Simulation summary

Formula & System & Functional & Bond length from Hf to F [Å] \\
\hline
[HfF$_6$]²⁻ anion in water & octahedral structure, 2S + 1 = 1 & B3LYP-D4/C-PCM with no outer waters & 2.032 \\